Computed values

Crystal, Space group, Functional, Volume [Å³/atom]
TiPd2Cu, Pmmn, r2SCAN, 14.1
Pd5Zn, R32, r2SCAN, 14.7
CaMn8O16, Pc, r²SCAN+U, 10.8
MnP2O8, C2/c, r²SCAN+U, 12.4
Ba3Ga2Ge3, Cmcm, r2SCAN, 28.7
NdUH2Br4, P-6m2, r²SCAN+rVV10, 24.0
Cs2NaVSe4, P2_1/m, r²SCAN+rVV10, 33.4
Ti3NbC2As2, P3m1, r2SCAN, 13.5
Sc8FeAl2, C2/m, r2SCAN, 21.4
CuGaCrO4, C222_1, r²SCAN+U, 10.2
Sr2Au4Ge3Si, P-4m2, r2SCAN, 21.1
ZnSnBiSb, R3m, r²SCAN+rVV10, 32.5